Simulation summary

Within PBEsol, UPt (Cmcm) (remark: doubtful: this method may have relaxed the cell to another structure than the given one) is found to have a largest spin moment on one atom of 0.760 μB.
Within r²SCAN, the Mn-Pd-Co-Ni compound MnPdCo<sub>5</sub>Ni (No. 38) is found to have a volume of 11.8 Å³/atom.
Within r2SCAN+D3(BJ)-ATM, the (100) surface plane of Ag-Zn-Ga compound Ag<sub>2</sub>Zn<sub>8</sub>Ga (No. 12) (d<sub>slab</sub> = 20.1 Å) (remark: doubtful) is found to have a density of states within about 0.2 eV of the Fermi level of 0.264 states/eV per atom.
A bismuth atom occupying a lead lattice site (BiPb) (next to 3 S and 3 Se) in Pb<sub>4</sub>S<sub>2</sub>SeTe (No. 166) (sublattice concentration 1/16) was studied in HSE06, where its calculated widest gap near the Fermi level equals 0.744 eV and its calculated gap between filled and empty levels equals 0.000 eV.
Within PBEsol, the (100) surface plane of LaAuAgGe<sub>2</sub> (lanthanum gold silver germanide) (No. 119) (d<sub>slab</sub> = 6.5 Å) is found to have a density of states within about 0.2 eV of the Fermi level of 0.588 states/eV per atom.
Within TM, the (110) surface of PtAu3 (P4/mmm) (8.1 Å film) is found to have a density of states within about 0.2 eV of the Fermi level of 0.423 states/eV per atom.
NbCuTe<sub>2</sub> (niobium copper telluride) (No. 11) was studied in MS-B86bl (remark: doubtful: it includes the strain energy of another functional's geometry), where its formation energy equals -0.35 eV/atom.
Within vdW-DF-cx, a magnesium atom occupying a zinc lattice site (MgZn) in Ba<sub>2</sub>ZnSi<sub>3</sub> (barium zinc silicide) (No. 69) (sublattice concentration 1/4) (remark: doubtful: it includes the strain energy of another functional's geometry) is found to have a substitution energy of 0.42 eV.
Ba<sub>2</sub>LiAgHfS<sub>5</sub> (No. 2) was studied in PBEsol, where its density equals 5.260 g/cm³, its mean distance to the nearest neighbour equals 2.548 Å, its lattice constant a equals 7.054 Å, its lattice constant b equals 7.924 Å, its lattice constant c equals 9.041 Å and its mean distance from Li to its 4 nearest neighbours equals 2.374 Å.
Within r²SCAN, Ti<sub>3</sub>VC<sub>2</sub>Sb<sub>2</sub> (No. 156) is found to have a lattice constant a of 3.235 Å, a lattice constant c of 12.84 Å, a density of 6.595 g/cm³, a mean distance to the nearest neighbour of 2.309 Å and a shortest distance between two atoms of 2.099 Å.
Ti6Ag3Au5 (Amm2) was studied in MACE-MPA-0 (machine-learned potential), where its transverse speed of sound in a polycrystal equals 2.027 km/s and its elastic Debye temperature equals 263.1 K.
A hafnium atom occupying a titanium lattice site (HfTi) (next to 6 Ge, 4 Si, 2 Ti and 2 W) in Ti<sub>3</sub>WGe<sub>4</sub>Si<sub>4</sub> (No. 3) (sublattice concentration 1/6) was studied in HSE06, where its density of states within about 0.4 eV of the Fermi level equals 0.287 states/eV per atom.
Within PBEsol, BeCd<sub>3</sub>SeTe<sub>3</sub> (No. 8) is found to have a formation energy of -0.37 eV/atom.
Within PBEsol, the (001) surface plane of Zr-Rh-Au compound Zr<sub>2</sub>RhAu<sub>6</sub> (No. 12) (d<sub>slab</sub> = 6.2 Å) is found to have a surface energy of 1.76 J/m2.
the (100) CdZn<sub>4</sub>S<sub>4</sub>Se surface (No. 119) (d<sub>slab</sub> = 7.8 Å) was studied in r2SCAN+D4, where its ionization energy equals 6.10 eV.
The (001) surface plane of Mg-Pd compound MgPd<sub>2</sub> (No. 62) (d<sub>slab</sub> = 12.2 Å) was studied in r2SCAN+SOC, where its surface energy equals 1.51 J/m2.
Within SCAN+rVV10, a neutral Mg-on-Ga antisite (9-fold site) in BaMg6Ga4 (P-6m2) (33-atom cell) is found to have a density of states within about 0.4 eV of the Fermi level of 0.336 states/eV per atom.
Within HSE06, the (100) surface plane of V-Ir-Ni compound VIr<sub>8</sub>Ni<sub>2</sub> (No. 12) (d<sub>slab</sub> = 6.5 Å) is found to have a work function of 4.73 eV.
HfSi (hafnium monosilicide) (No. 15) was studied in AM05, where its density of states within about 0.4 eV of the Fermi level equals 0.309 states/eV per atom.
A (100)-oriented slab of La-Ag-Al compound LaAg<sub>4</sub>Al<sub>2</sub> (thickness: approx. 10 Å, indexing: ordered cell) was studied in HSE06, where its work function equals 3.70 eV.
Within MACE-MPA-0 (machine-learned potential), AuAsO<sub>4</sub> (No. 82) is found to have an elastic constant C44 of 22.24 GPa, a Poisson's ratio (Hill average) of 0.193, a longitudinal speed of sound in a polycrystal of 3.424 km/s, a transverse speed of sound in a polycrystal of 2.112 km/s and an elastic Debye temperature of 283.0 K.
The neutral strontium vacancy (VSr) (site 5 of 7) in Ba-Sr compound BaSr<sub>15</sub> (No. 123) (calculated in a cell of 32 atoms) was studied in r2SCAN+D3(BJ)-ATM+SOC, where its density of states within about 0.4 eV of the Fermi level equals 1.289 states/eV per atom.
Within SevenNet-l3i5+D3(BJ) (machine-learned potential), a gallium atom occupying a germanium lattice site (GaGe) (site 3 of 7) in Sn<sub>7</sub>Ge<sub>7</sub>Si<sub>2</sub> (No. 156) (sublattice concentration 1/21) is found to have a substitution energy of 0.09 eV.
Within HSE06, Au3In4Sb2 (Immm) (remark: doubtful: it includes the strain energy of another functional's geometry) is found to have a formation energy of -0.16 eV/atom.